Compound	Symmetry	Functional	Result
Ir3Y3Zn	Cmcm	r2SCAN meta-GGA	unscreened intraband plasma energy 2.85 eV; minimum principal-axis bare plasma energy ħω_p,min 2.33 eV; lowest plasmon energy ħω_pl 12.68 eV; plasmonic quality factor −ε1/ε2 at 633 nm 0.09; solar absorptance of an opaque sample 44 %; T_vis of a 10 nm film 27 %
AlSrZn	Cmce	r2SCAN meta-GGA	unscreened intraband plasma energy 4.10 eV; minimum principal-axis bare plasma energy ħω_p,min 3.68 eV; lowest plasmon energy ħω_pl 2.53 eV; transparency window width above the plasmon energy 0.00 eV; plasmonic quality factor −ε1/ε2 at 633 nm 1.7; solar absorptance of an opaque sample 35 %
AgAu3Ca4	Pmm2	r2SCAN meta-GGA	unscreened intraband plasma energy 4.56 eV; minimum principal-axis bare plasma energy ħω_p,min 3.96 eV; lowest plasmon energy ħω_pl 8.17 eV; plasmonic quality factor −ε1/ε2 at 633 nm 0.63; solar absorptance of an opaque sample 36 %; T_vis of a 10 nm film 45 %
CaPPt3	P4/nmm	r2SCAN meta-GGA	unscreened intraband plasma energy 3.68 eV; minimum principal-axis bare plasma energy ħω_p,min 3.39 eV; lowest plasmon energy ħω_pl 13.69 eV; plasmonic quality factor −ε1/ε2 at 633 nm 0.02; solar absorptance of an opaque sample 44 %; T_vis of a 10 nm film 21 %
AgLa2Sb4	P-4m2	r2SCAN+rVV10	unscreened intraband plasma energy 4.56 eV; minimum principal-axis bare plasma energy ħω_p,min 1.82 eV; lowest plasmon energy ħω_pl 13.75 eV; solar absorptance of an opaque sample 45 %; T_vis of a 10 nm film 42 %; width of the hyperbolic frequency range 0.13 eV
Al4IrLa2Rh	Amm2	r2SCAN meta-GGA	unscreened intraband plasma energy 3.62 eV; minimum principal-axis bare plasma energy ħω_p,min 3.30 eV; lowest plasmon energy ħω_pl 14.21 eV; plasmonic quality factor −ε1/ε2 at 633 nm 0.15; solar absorptance of an opaque sample 43 %; T_vis of a 10 nm film 30 %
V2Fe3Si	P63/mmc	r2SCAN meta-GGA	unscreened intraband plasma energy 2.30 eV; minimum principal-axis bare plasma energy ħω_p,min 1.91 eV; lowest plasmon energy ħω_pl 20.21 eV; solar absorptance of an opaque sample 40 %; T_vis of a 10 nm film 16 %; width of the hyperbolic frequency range 0.00 eV
FeScZn4	F-43m	r2SCAN meta-GGA	unscreened intraband plasma energy 2.25 eV; lowest plasmon energy ħω_pl 13.42 eV; plasmonic quality factor −ε1/ε2 at 633 nm 0.12; solar absorptance of an opaque sample 41 %; T_vis of a 10 nm film 21 %; average interband dielectric loss factor ε″ over the 800–2500 nm band 42
Sc3AlO	P63/mmc	r2SCAN meta-GGA	unscreened intraband plasma energy 2.63 eV; minimum principal-axis bare plasma energy ħω_p,min 2.48 eV; lowest plasmon energy ħω_pl 13.37 eV; solar absorptance of an opaque sample 50 %; T_vis of a 10 nm film 30 %; width of the hyperbolic frequency range 0.00 eV
Al2Sr2Zn3	C2/m	r2SCAN meta-GGA	unscreened intraband plasma energy 4.33 eV; minimum principal-axis bare plasma energy ħω_p,min 3.26 eV; lowest plasmon energy ħω_pl 10.95 eV; plasmonic quality factor −ε1/ε2 at 633 nm 0.28; solar absorptance of an opaque sample 38 %; T_vis of a 10 nm film 22 %
BaAg2Al3	C2/m	r2SCAN meta-GGA	unscreened intraband plasma energy 3.99 eV; minimum principal-axis bare plasma energy ħω_p,min 2.31 eV; lowest plasmon energy ħω_pl 10.63 eV; plasmonic quality factor −ε1/ε2 at 633 nm 0.56; solar absorptance of an opaque sample 34 %; T_vis of a 10 nm film 25 %
CuRh4Sc3	R-3m	r2SCAN meta-GGA	unscreened intraband plasma energy 4.14 eV; minimum principal-axis bare plasma energy ħω_p,min 3.97 eV; lowest plasmon energy ħω_pl 10.42 eV; plasmonic quality factor −ε1/ε2 at 633 nm 0.24; solar absorptance of an opaque sample 42 %; T_vis of a 10 nm film 31 %